First-principles data

[r²SCAN+rVV10] rhombohedral P (space group R-3m, no. 166): crystallographic density D_x = 3.23 g cm⁻³, energy relative to competing phases = 140 meV per atom, DOS(E_F) = 0.36 per eV per atom [experiment: P (molecular P4): density 1.82 g/cm³]
[DFT-r2SCAN] tetragonal NpZrF₈ (space group I4₁22, no. 98): crystallographic density D_x = 6.44 g cm⁻³, energy relative to competing phases = 58 meV per atom, energy of cohesion = 5.67 eV atom⁻¹